DFT results

Crystal  Space group  Theory  Remark  Calculated energy band gap [eV]  experiment
CeSrN<sub>2</sub>  R-3m  DD-r2SCANH with spin-orbit coupling  -  2.2  -
Ni<sub>2</sub>TiZr  Amm2  r2SCAN  -  0.0  -
Ga<sub>3</sub>InO<sub>6</sub>  Cm  HSE06  -  3.7  (In0.25Ga0.75)2O3 (alloy): band gap 4.55 eV (film)
PbSb2O6-type CaSb2O6  P-31m  an optimally tuned hybrid with spin-orbit coupling  -  6.0  band gap 3.6 eV (layered structure)
SnHf<sub>3</sub>  I4/mmm  r2SCAN+rVV10  -  0.0  -
defect chalcopyrite zinc gallium telluride  I-4  r2SCAN+rVV10  -  1.4  band gap 1.35 eV (defect chalcopyrite, 298 K)
HgPrCsTe<sub>3</sub>  Cmcm  r2SCAN+rVV10  4f levels left out  1.3  -
GaGeO<sub>3</sub>  P-31m  DD-RSH-CAM with spin-orbit coupling  -  5.4  -